{"formula": "near-interfacial V_O in an amorphous Al₂O₃/InGaZnO₄ bilayer, both layers amorphous", "case": "1.2 Å into the amorphous Al2O3 from interface 1, total charge +2, reaction: H in the O vacancy + H on a nearby anion → the vacancy + H2", "xc": "r²SCAN", "remark": "one path at one site in one model; may include a change elsewhere in the stack; only H's modes are counted, with one too many at the saddle; not checked against measurements", "ZPE correction to the forward barrier (H) [eV]": -0.112, "ΔE_ZPE‡ (forward, D) [eV]": -0.079, "zero-point energy correction to the reverse barrier for hydrogen [eV]": 0.011, "zero-point vibrational energy correction to the reverse activation barrier, deuterium isotope [eV]": 0.008, "zero-point energy correction to the reaction energy, with hydrogen [eV]": -0.123, "zero-point vibrational energy (ZPVE) correction to the energy of reaction, deuterium case [eV]": -0.087}
{"formula": "Si-centred dangling bond with O₂Si back-bonds near the interface of SiO₂ on Si(001), model #2", "case": "0.9 Å into the amorphous SiO2 from interface 1, total charge 0, reaction: Si-H → H in one of that atom's back bonds", "xc": "r²SCAN", "remark": "one path at one site in one model; the bonds that change differ from those named; only H's modes are counted; the same calculation in HSE06 missed its lab check", "ZPE correction to the forward barrier (H) [eV]": -0.054, "ΔE_ZPE‡ (forward, D) [eV]": -0.038, "zero-point energy correction to the reverse barrier for hydrogen [eV]": -0.022, "zero-point vibrational energy correction to the reverse activation barrier, deuterium isotope [eV]": -0.016, "zero-point energy correction to the reaction energy, with hydrogen [eV]": -0.032, "zero-point vibrational energy (ZPVE) correction to the energy of reaction, deuterium case [eV]": -0.022}
{"formula": "Ge dangling bond backed by two Si and one Ge near the interface of SiO₂ on relaxed Si₀.₅Ge₀.₅(001)", "case": "0.5 Å into the Si0.5Ge0.5 from interface 2, total charge 0, reaction: Ge• + H2 → Ge-H + H", "xc": "r²SCAN", "remark": "one path at one site in one model; the released atom ends up bonded, not free; the reactants have a lower arrangement; only H's modes are counted, with one too many at the saddle; the same calculation in HSE06 missed its lab check", "ZPE correction to the forward barrier (H) [eV]": -0.081, "ΔE_ZPE‡ (forward, D) [eV]": -0.057, "zero-point energy correction to the reverse barrier for hydrogen [eV]": -0.096, "zero-point vibrational energy correction to the reverse activation barrier, deuterium isotope [eV]": -0.068, "zero-point energy correction to the reaction energy, with hydrogen [eV]": 0.015, "zero-point vibrational energy (ZPVE) correction to the energy of reaction, deuterium case [eV]": 0.011}
{"formula": "an O vacancy near the interface of amorphous ZrO2 on amorphous Al2O3", "case": "0.1 Å into the amorphous Al2O3 from interface 1, total charge +1, reaction: H in the O vacancy → the vacancy + H on a nearby anion", "xc": "r²SCAN", "remark": "one path at one site in one model; only H's modes are counted; not checked against measurements", "ZPE correction to the forward barrier (H) [eV]": -0.048, "ΔE_ZPE‡ (forward, D) [eV]": -0.034, "zero-point energy correction to the reverse barrier for hydrogen [eV]": -0.136, "zero-point vibrational energy correction to the reverse activation barrier, deuterium isotope [eV]": -0.096, "zero-point energy correction to the reaction energy, with hydrogen [eV]": 0.088, "zero-point vibrational energy (ZPVE) correction to the energy of reaction, deuterium case [eV]": 0.062}